Simulation summary

a-InGaZnO4 (cooling rate 3 K/ps), O atom (bonded to 3 In and 1 Zn; 3.11 Å from the defect) at interstitial H (charge -1; as a hydroxyl; nearest metals Zn at 2.2 Å, In at 2.6 Å, Ga at 2.6 Å, In at 2.7 Å and In at 2.8 Å)
functional: r²SCAN
remark: such values missed their lab check; a learned potential made the glass; metals trap two of the electrons, and in HSE06 such forms are almost never as stable as charge +1; includes a lasting rearrangement of the glass
quadrupole coupling C_Q of ¹⁷O: -2.37 MHz
field-gradient asymmetry η: 0.84